Computed values

- free-standing (001) slab of polar orthorhombic (Pca21) Hf0.5Zr0.5O2 with 6 cation layers, polar axis c, Hf and Zr in alternate planes, with 1 × (3 O replaced by 2 N) on each face per 26 Å² cell, faces named by its polarization as cut: HSE06 on r²SCAN+rVV10 geometries (remark: not checked against measurements; the film left that phase as it relaxed, and what it became depends on the search; rough, as the bare film leaves this phase) oxygen-to-nitrogen exchange reaction energy of the bare film with NH3, evolving H2O, per 3 O replaced by 2 N (negative when favoured) 5.167 eV